## a shorted capacitor of polar (Pca21) HfO2 (111) between Ru(0001) electrodes, 6 cation planes thick, hcp Ru strained to fit the film, abrupt single-domain model, polarization counted from cubic fluorite, with 1 O removed for each outermost cation at its top interface, polarized away from the top interface
LDA on r2SCAN+rVV10 geometries results
remark: the same calculation in HSE06 missed its lab check
electron barrier (interface that the polarization points away from): 1.55 eV
electron barrier (interface that the polarization points toward): 1.92 eV
hole barrier (interface that the polarization points away from): 2.75 eV
hole barrier (interface that the polarization points toward): 2.38 eV

## shorted FeCAP made of (001)-oriented Pca21 Hf0.5Zr0.5O2 and (111)-oriented, titanium-terminated TiN electrodes, 8 cation planes thick, ordered alloy, rock-salt TiN strained to the film, abrupt single-domain model, polarization relative to cubic fluorite, Ta in place of the metal of the electrode's first plane at the top interface, polarized away from the top interface
RPBE on r2SCAN+rVV10 geometries results
remark: the same calculation in HSE06 missed its lab check; the film became distorted at an interface
electron barrier (interface that the polarization points away from): 0.86 eV
electron barrier (interface that the polarization points toward): 0.33 eV
hole barrier (interface that the polarization points away from): 3.27 eV
hole barrier (interface that the polarization points toward): 3.80 eV

## ferroelectric orthorhombic (Pca2_1) Hf0.5Zr0.5O2(111) sandwiched between short-circuited Pt(111) electrodes, 6 cation planes thick, ordered alloy, fcc Pt strained to fit the film, abrupt single-domain model, polarization counted from cubic fluorite, with W in place of all the outermost cations and 1 O added for each outermost cation at its top interface, polarized toward the top interface
PBEsol on r2SCAN+rVV10 geometries results
remark: the same calculation in HSE06 missed its lab check; an electrode reconstructed; the film became distorted at an interface
electron barrier (interface that the polarization points away from): 2.04 eV
electron barrier (interface that the polarization points toward): 1.63 eV
hole barrier (interface that the polarization points away from): 2.06 eV
hole barrier (interface that the polarization points toward): 2.46 eV

## short-circuited metal-insulator-metal stack (metal: Pt(111), insulator: wurtzite Al0.67Sc0.33N(0001)), N = 8 cation planes, ordered alloy, minority cation in zigzag chains, fcc Pt strained to the film, abrupt monodomain model, Nb monolayer substituted for the interfacial electrode plane at the top, polarization directed at the top interface
TASK on r2SCAN+rVV10 geometries results
remark: the same calculation in HSE06 missed its lab check; an electrode reconstructed
electron barrier (interface that the polarization points away from): 2.32 eV
electron barrier (interface that the polarization points toward): 2.05 eV
hole barrier (interface that the polarization points away from): 1.59 eV
hole barrier (interface that the polarization points toward): 1.85 eV

## MFM capacitor at V = 0 (film: Pca21 Hf0.5Zr0.5O2 (001), both electrodes: Mo (110)), 8-cation-plane ordered-alloy film, bcc Mo electrodes strained to the film's in-plane lattice, abrupt monodomain model, P referenced to cubic fluorite, top electrode's interfacial plane replaced by Ru, polarization directed toward the top interface
TASK on r2SCAN+rVV10 geometries results
remark: the same calculation in HSE06 missed its lab check; an electrode reconstructed
electron barrier (interface that the polarization points away from): 2.06 eV
electron barrier (interface that the polarization points toward): 2.99 eV
hole barrier (interface that the polarization points away from): 3.31 eV
hole barrier (interface that the polarization points toward): 2.37 eV

## short-circuited metal-insulator-metal stack (metal: Mo(110), insulator: wurtzite Al0.67Sc0.33N(0001)), 8 cation planes thick, ordered alloy with zigzag chains of the rarer cation, bcc Mo strained to fit the film, abrupt single-domain model, with 1 N removed and 1 O added for each outermost cation at its top interface, polarized away from the top interface
PBEsol with a finer k-mesh on r2SCAN+rVV10 geometries results
remark: the same calculation in HSE06 missed its lab check
electron barrier (interface that the polarization points away from): 0.76 eV
electron barrier (interface that the polarization points toward): 1.20 eV
hole barrier (interface that the polarization points away from): 2.16 eV
hole barrier (interface that the polarization points toward): 1.72 eV